When gaseous SrBr2⁺ (doublet, cation of: strontium dibromide) is calculated with ωB97X-D3(BJ), the ZPE is 0.035 eV.

We ran r²SCAN on F interstitial in 10:1:1 (In:Ga:Zn) amorphous In-Ga-Zn oxide (at a site where it rests at charge -1 as a fluoride ion, with F bonded to In at 2.20 Å, Ga at 2.22 Å, In at 2.25 Å, In at 2.47 Å, Fermi level at the conduction band minimum, against ½F2) (remark: a learned potential made the glass; not checked against measurements; one site in one model; includes a lasting rearrangement of the glass) and found that its E_form, charge state -1 is -2.51 eV.

When CH2NCH2CH2N adsorbed on the Al/Ni-terminated NiAl(110) surface is calculated with r2SCAN+rVV10//rev-vdW-DF2 (remark: the same calculation in rev-vdW-DF2 missed its lab check), the ΔE_form with CH4, NH3 and H2 gases as the energy reference is 3.53 eV.

When wurtzite AlN doped with 25% La on the cation sites, with the dopants aligned in continuous columns along the c axis (stress-free, Al36La12N48 cell) is calculated with r2SCAN+rVV10, the density is 4.586 g cm⁻³, the effective polar phonon wavenumber perpendicular to c is 461 cm^-1 and the effective polar optical phonon frequency parallel to the c axis is 434 cm^-1.

When CH3N(CH)CH2* dissociation into CH3NCH* and CH2* on the Al/Ir-terminated IrAl(110) surface is calculated with RPBE//rev-vdW-DF2, the activation energy from the adsorbed reactant is 1.32 eV.

We ran PBEsol on r2SCAN geometries on the I1 stacking fault on (0001) in ZnO [P63mc] (under 2% compressive biaxial strain in the plane) and found that its change in electron potential energy across the fault in the direction of the cation face is -0.048 eV.

When the Mg interstitial in beta-gallium(III) oxide [C2/m] (in the lowest form on its migration path) is calculated with HSE06 (remark: a rival form or path lies close; not checked against measurements), the lowest principal value of the force dipole tensor at defect charge q = +2, Fermi level at the top of the valence band (positive when it dilates the crystal) is 13.2 eV, the median eigenvalue of Pij for q = +2 and EF = Ev (positive = lattice expansion) is 19.2 eV and the maximum eigenvalue of the elastic dipole tensor Pij for q = +2 and EF = E_VBM (positive = expansive) is 21.0 eV.

When gaseous MoF(NH2)⁻ (quartet, anion of: amidofluoromolybdenum) is calculated with ωB97M-V//ωB97X-D3(BJ) (remark: a ground state's spin is unsure), the sextet–quartet electronic energy gap, E(sextet) − E(quartet) is 0.29 eV.